According to DFT (PBEsol), Mg₄Ir₈Al₃Si in No. 221 has an E_form of -0.64 eV per atom.
At the revTPSS level, ZrTiSn2Se2 in P4mm shows an E_form of -0.81 eV per atom.
According to RPA@r²SCAN, Sc₄RhCo₃ in No. 123 (remark: doubtful: it includes the strain energy of another functional's geometry) has an E_form of -0.48 eV per atom.
At the AM05 level, Ru₃CoPtNi in No. 99 shows an E_form of 0.15 eV per atom.
At the BEEF-vdW level, Ag₄Au₅Mn in No. 10 (remark: not the ground state; doubtful: it includes the strain energy of another functional's geometry) shows an E_form of -0.03 eV per atom.
At the PET-OMat-S (machine-learned potential) level, Ag2Cu3PdSn2 in Pm shows an E_form of -0.07 eV per atom.
At the r2SCAN meta-GGA level, MgYAu₂ in No. 194 shows an E_form of -0.83 eV per atom.
At the TM level, Li9Mg2CoO3 in P-3m1 (remark: doubtful: it includes the strain energy of another functional's geometry) shows an E_form of -0.71 eV per atom.
At the r2SCAN meta-GGA level, Ag₂In₂Te₃S in No. 5 (remark: doubtful: it includes the strain energy of another functional's geometry) shows an E_form of -0.41 eV per atom.
At the r2SCAN meta-GGA level, CaLaIrZn in No. 38 shows an E_form of -0.54 eV per atom.
According to r2SCAN meta-GGA, La₂CoAg in No. 166 has an E_form of -0.03 eV per atom.
According to HSE06 hybrid DFT, RbMgBiCl₆ in No. 149 has an E_form of -1.61 eV per atom.
According to r²SCAN+D3(BJ), Sb₅AlN₃As₃ in No. 156 (remark: doubtful: it includes the strain energy of another functional's geometry) has an E_form of 0.29 eV per atom.
According to RPA@r²SCAN, NbIr2Co in Cmcm has an E_form of -0.50 eV per atom.
According to MACE-MPA-0 (machine-learned potential), Ba₃HfSnO₇ in No. 107 has an E_form of -2.90 eV per atom.
At the DFT (PBEsol) level, TiMnIrPd in P42/mmc shows an E_form of -0.49 eV per atom.